{"compound": "the reaction BH3* + I* → BH2* + HI* on Mo(321) precovered with 6.3 I per nm²", "system": "1.11 nm² cell", "method": "rev-vdW-DF2", "remark": "the barrier may be too high, as the path starts above the reactants' lowest state; the layer rearranges into a higher form than its reference, and a lower one may exist", "r(B···H) of the scissile bond in the transition structure [Å]": 1.63, "H-I bond length in the transition state (forming bond) [Å]": 1.87, "magnitude of the imaginary vibrational wavenumber at the saddle point, slab kept rigid [cm⁻¹]": 779, "net Bader charge of the adsorbate at the transition state [e]": -0.99, "ZPE correction to the forward barrier [eV]": -0.16}